Simulation summary

## orthorhombic ordered AlP0.5As0.5 [Pca2_1], V_Al^{0} (next to 3 As and 1 P), relative to the pure elements, supercell of 32 atoms
TM results
remark: doubtful: it includes the strain energy of another functional's geometry
defect formation energy: 3.2 eV

## orthorhombic WSeTe [Pmmn], V_Te^{0}, relative to the pure elements, supercell of 24 atoms
rVV10 results
defect formation energy: 2.6 eV

## rhombohedral Sc2Ge2Te5 [R3m], Ge_i^{0}, relative to the pure elements, supercell of 36 atoms
DFT (LDA) results
remark: doubtful: it includes the strain energy of another functional's geometry
defect formation energy: 0.8 eV

## Ta3WRu2 [P4/mmm], neutral Ta vacancy (8-fold site), 24-atom cell, from the pure elements
DFT-PBEsol results
defect formation energy: 1.8 eV

## rhombohedral RbSbTe2 [R3m], F_i^{0}, relative to the pure elements, supercell of 28 atoms
SevenNet-l3i5 (machine-learned potential) results
defect formation energy: -3.2 eV

## La8Si5As [I-4], neutral B interstitial, 28-atom cell, from the pure elements
DFT-r2SCAN results
defect formation energy: 0.6 eV

## Na2Li2ZrO4 [C2/m], neutral Li vacancy, 27-atom cell, from the pure elements
DFT-PBEsol results
defect formation energy: 4.3 eV

## monoclinic Y6AsSe5 [C2/m], O_i^{0}, relative to the pure elements, supercell of 36 atoms
DFT-HSE06 results
remark: doubtful: it includes the strain energy of another functional's geometry
defect formation energy: -4.3 eV

## orthorhombic NbW6Mo5 [Immm], H_i^{0}, relative to the pure elements, supercell of 24 atoms
r2SCAN+SOC results
remark: doubtful: it includes the strain energy of another functional's geometry
defect formation energy: 0.5 eV

## tetragonal Sc6ZnIn [P4/mmm], V_Sc^{0} (next to 4 In and 8 Sc), relative to the pure elements, supercell of 32 atoms
DFT-PBEsol results
defect formation energy: 1.6 eV

## rhombohedral TlAsTe2 [R3m], Te_Tl^{0}, relative to the pure elements, supercell of 28 atoms
DFT-PBEsol results
defect formation energy: 1.0 eV

## tetragonal Nb2Ru [I4/mmm], V_Ru^{0}, supercell of 27 atoms, under ruthenium-rich conditions
DFT-r2SCAN results
defect formation energy: 2.4 eV

## triclinic ZrBr2I2 [P-1], Cu_i^{0}, relative to the pure elements, supercell of 30 atoms
rVV10 results
remark: doubtful: it relaxed to a cell whose proportions differ from the given one's by over 8%
defect formation energy: 1.4 eV

## tetragonal AgCuHgGeSe4 [I-4], V_Cu^{0}, relative to the pure elements, supercell of 32 atoms
DFT-r2SCAN results
defect formation energy: 0.6 eV

## orthorhombic AuAsTe [Pnma], V_Te^{0}, relative to the pure elements, supercell of 24 atoms
SOGGA results
remark: doubtful: it includes the strain energy of another functional's geometry
defect formation energy: 1.6 eV

## rhombohedral ordered In0.25Ga0.75Sb [R3m], In_Ga^{0} (site 6 of 6), relative to the pure elements, supercell of 48 atoms
SevenNet-0 (machine-learned potential) results
defect formation energy: 0.1 eV

## triclinic Ga2AlP2As [P1], V_Ga^{0} (site 3 of 4), relative to the pure elements, supercell of 24 atoms
PBEsol+D3(BJ) results
remark: doubtful: it includes the strain energy of another functional's geometry
defect formation energy: 4.1 eV

## tetragonal ordered In0.5Ga0.5As [P-4m2], V_Ga^{0}, relative to the pure elements, supercell of 32 atoms
DFT-HSE06 results
remark: doubtful: it includes the strain energy of another functional's geometry
defect formation energy: 4.2 eV

## CuCdAlS3 [Cm], neutral Al vacancy, 36-atom cell, from the pure elements
DFT-PBEsol results
defect formation energy: 4.2 eV

## SrTiVO5 [C2/c], neutral Ti-on-V antisite, 32-atom cell, from the pure elements
DFT-PBEsol results
defect formation energy: -2.1 eV

## monoclinic ordered Hg0.6Zn0.4Se0.4Te0.6 [Cm], V_Te^{0} (site 3 of 3), relative to the pure elements, supercell of 30 atoms
r2SCAN-L results
remark: doubtful: it includes the strain energy of another functional's geometry
defect formation energy: 1.0 eV

## rhombohedral Sr2BiNbO6 [R3], V_O^{0} (4-fold site), relative to the pure elements, supercell of 30 atoms
TPSS results
defect formation energy: 4.5 eV

## monoclinic Ga6P4AsSb [Pm], V_P^{0} (site 4 of 4), relative to the pure elements, supercell of 24 atoms
DFT (LDA) results
remark: doubtful: it includes the strain energy of another functional's geometry
defect formation energy: 3.0 eV

## YCuF6 [R-3], neutral F vacancy, 32-atom cell, from the pure elements
SevenNet-l3i5 (machine-learned potential) results
defect formation energy: 1.6 eV